Calculated properties

We ran DFT-PBEsol on BaSrCeSnO6 in Pmmm and found that its average bond length from Sr to its 12 closest atoms is 2.994 Å.
We ran DFT-PBE on ordered Ga0.5Al0.5N(010) in Cm (film thickness 4.8 Å) and found that its mean nearest-neighbour distance is 1.853 Å, its extent of the slab's atomic coordinates along the surface normal is 3.265 Å and its separation of the closest pair of atoms is 1.798 Å.
We ran DFT-r2SCAN on TaNb2CN2 in Pm (remark: doubtful: it includes the strain energy of another functional's geometry) and found that its Ta3CN2–Nb3CN2 mixing energy (Amm2 endmembers as reference) is -11.55 meV/atom.
We ran DFT-r2SCAN on a neutral silicon vacancy (site 3 of 3) in HfSi3O8 in P2 (24-atom supercell) and found that its M_tot per cell is 4 Bohr magnetons and its maximum spin magnetic moment on a single atom is 0.466 Bohr magnetons.
When a slab cut parallel to the (100) plane of TaAl3 (thickness ≈ 8 Å, Cu substituted for the outermost Al) is calculated with DFT-PBEsol, the density of states within about 0.2 eV of the Fermi energy is 0.941 states/eV per atom.
We ran HSE06@PBE on Al3B2P5 in Imm2 and found that its theoretical minimum direct band gap is 1.312 eV.
We ran PET-OMat-S (machine-learned potential) on the (11-20) surface of RuPdSi4 in R-3m (4.0 Å film) and found that its surface energy γ is 1.07 J/m².
When a neutral phosphorus vacancy (site 5 of 6) in InGa3B2P6 in P3m1 (36-atom supercell) is calculated with r2SCANh (remark: doubtful), the M_tot per cell is 0.500 Bohr magnetons and the maximum spin magnetic moment on a single atom is 0.136 Bohr magnetons.
We ran rigid-ion Morse (force field) on ordered Ge0.5Sn0.5O2(001) in P21/c (film thickness 5.1 Å) and found that its surface energy γ is 1.89 J/m².
We ran DFT-PBEsol on MgZn5O6(100) in C2 (film thickness 14.5 Å) and found that its mean nearest-neighbour distance is 1.940 Å, its extent of the slab's atomic coordinates along the surface normal is 12.96 Å and its separation of the closest pair of atoms is 1.851 Å.
We ran SCAN on ordered Sn0.5Ge0.5N in Ima2 and found that its theoretical E_gap is 0.94 eV.
We ran DFT-r2SCAN on a neutral niobium vacancy in 211 MAX phase Nb2AlC (vs. pure elements, 32 atoms/cell) and found that its energy of formation is 4.10 eV.